crystal	case	functional	remark	initial-state O 1s binding-energy shift (relative to its element's mean in the defect-free film) [eV]	initial-state O 1s binding-energy shift (relative to the same atom without the defect) [eV]
a-InGaZnO$_{4}$ model prepared by cooling at 270 K/ps	O atom (bonded to 1 In, 1 Ga and 1 Zn; to 2 In, 1 Ga and 1 Zn without the defect; 2.84 Å from the defect) at an O vacancy holding two H (charge 0; as two H on metals; the missing O was bonded to 2 Ga and 1 Zn; nearest metals Zn at 1.8 Å, Ga at 2.0 Å, Ga at 2.2 Å, In at 3.6 Å and Zn at 3.7 Å)	r2SCAN meta-GGA	not checked against measurements; a learned potential made the glass; includes a lasting rearrangement of the glass; with the core hole its sign may differ	-0.18	-0.89